Computed values

With RPBE on r2SCAN+rVV10 geometries, we obtain for single Bi atom on freestanding 1H-WS₂ monolayer with two adjacent S column vacancies (four S atoms missing) (remark: the same calculation in r2SCAN+rVV10 missed its lab check) a transition-state energy for penetration relative to the free atom of 3.35 eV and an energy relative to an adatom on the pristine sheet at the transition state for passing through of 3.28 eV. Calculations on single Mg atom on freestanding 1T-TiS₂ monolayer with one S vacancy in the top S layer with r2SCAN+rVV10 (remark: this method missed its lab check) yield a transition-state energy for penetration relative to the free atom of -0.38 eV, an ETS for penetration vs. bulk Mg of 1.44 eV and an energy relative to an adatom on the pristine sheet at the transition state for passing through of 2.47 eV. With HSE06+rVV10 on r2SCAN+rVV10 geometries, we obtain for single Ru atom on Se-deficient freestanding monolayer GaSe, one Se atom removed from the top surface (remark: the same calculation in r2SCAN+rVV10 missed its lab check; the highest hop lies on one face, not in the crossing) a transition-state energy for penetration relative to the free atom of -1.60 eV and an energy relative to an adatom on the pristine sheet at the transition state for passing through of -0.37 eV. With r2SCAN+rVV10, we obtain for isolated Ta atom on substrate-free 1T-PtSe₂ single layer with a cross-layer Se vacancy pair on nearest-neighbour top and bottom sites (remark: this method missed its lab check; may not be converged) a transition-state energy for penetration relative to the free atom of -7.51 eV and an ETS for penetration vs. bulk Ta of 0.79 eV. Calculations on one Pt atom on free-standing monolayer h-BN with a six-atom hole (one ring) whose 6 rim atoms each carry one H with HSE06+rVV10 on r2SCAN+rVV10 geometries (remark: the same calculation in r2SCAN+rVV10 missed its lab check; the highest hop lies on one face, not in the crossing) yield a transition-state energy for penetration relative to the free atom of -1.10 eV and an energy relative to an adatom on the pristine sheet at the transition state for passing through of 0.45 eV. With HSE06+rVV10 on r2SCAN+rVV10 geometries, we obtain for one Cu atom on free-standing pristine monolayer GaS (remark: the same calculation in r2SCAN+rVV10 missed its lab check; may not be converged) a transition-state energy for penetration relative to the free atom of -0.13 eV. Calculations on one molybdenum atom on an unsupported hexagonal BN monolayer with a 21.8° tilt boundary of five- and seven-membered rings, with N-N bonds with RPBE on r2SCAN+rVV10 geometries (remark: the same calculation in r2SCAN+rVV10 missed its lab check; the highest hop lies on one face, not in the crossing) yield a transition-state energy for penetration relative to the free atom of 0.87 eV and an energy relative to an adatom on the pristine sheet at the transition state for passing through of 0.75 eV. With r2SCAN+rVV10, we obtain for one Ta atom on free-standing pristine monolayer 1T-TiS2 (remark: this method missed its lab check) a transition-state energy for penetration relative to the free atom of -5.72 eV and an ETS for penetration vs. bulk Ta of 2.59 eV. Calculations on one Cr atom on free-standing monolayer 1H-WSe2 with two Se vacancies, one in each face and as close as they can be with RPBE on r2SCAN+rVV10 geometries (remark: the same calculation in r2SCAN+rVV10 missed its lab check; the top is a crossing of two electronic states) yield a transition-state energy for penetration relative to the free atom of 0.29 eV and an energy relative to an adatom on the pristine sheet at the transition state for passing through of 0.69 eV. With RPBE on r2SCAN+rVV10 geometries, we obtain for single W atom on freestanding pristine monolayer 1T-TiS₂ (remark: the same calculation in r2SCAN+rVV10 missed its lab check) a transition-state energy for penetration relative to the free atom of -4.45 eV. With rev-vdW-DF2 on r2SCAN+rVV10 geometries, we obtain for one aluminum atom on an unsupported hexagonal BN monolayer with a 21.8° tilt boundary of five- and seven-membered rings, with N-N bonds (remark: the same calculation in r2SCAN+rVV10 missed its lab check; the highest hop lies on one face, not in the crossing) a transition-state energy for penetration relative to the free atom of -0.04 eV and an energy relative to an adatom on the pristine sheet at the transition state for passing through of 0.28 eV. With r2SCAN+rVV10, we obtain for single Ir atom on free-standing graphene with a six-atom vacancy (one ring removed) whose 6 edge atoms are each terminated by one F (remark: this method missed its lab check; the highest hop lies on one face, not in the crossing) a transition-state energy for penetration relative to the free atom of -0.33 eV, an ETS for penetration vs. bulk Ir of 7.25 eV and an energy relative to an adatom on the pristine sheet at the transition state for passing through of 0.86 eV. With RPBE on r2SCAN+rVV10 geometries, we obtain for single ruthenium atom on free-standing monolayer 1H-MoS₂ with O in place of both S atoms of one column (remark: the same calculation in r2SCAN+rVV10 missed its lab check) a transition-state energy for penetration relative to the free atom of 0.98 eV and an energy relative to an adatom on the pristine sheet at the transition state for passing through of 3.24 eV. Calculations on one Ta atom on substrate-free monolayer 1H-MoS₂ with an isolated O_S point defect in the top S sublayer with r2SCAN+rVV10 (remark: this method missed its lab check) yield a transition-state energy for penetration relative to the free atom of -2.03 eV, an ETS for penetration vs. bulk Ta of 6.28 eV and an energy relative to an adatom on the pristine sheet at the transition state for passing through of 1.09 eV. Calculations on a single Zr atom on free-standing graphene with an O-doped divacancy (4 rim C atoms replaced by O) with RPBE on r2SCAN+rVV10 geometries (remark: the same calculation in r2SCAN+rVV10 missed its lab check) yield a transition-state energy for penetration relative to the free atom of -3.69 eV and an energy relative to an adatom on the pristine sheet at the transition state for passing through of -2.30 eV. Calculations on single Nb atom on freestanding pristine monolayer 1T-PtSe₂ with rev-vdW-DF2 on r2SCAN+rVV10 geometries (remark: the same calculation in r2SCAN+rVV10 missed its lab check; may not be converged) yield a transition-state energy for penetration relative to the free atom of -5.47 eV.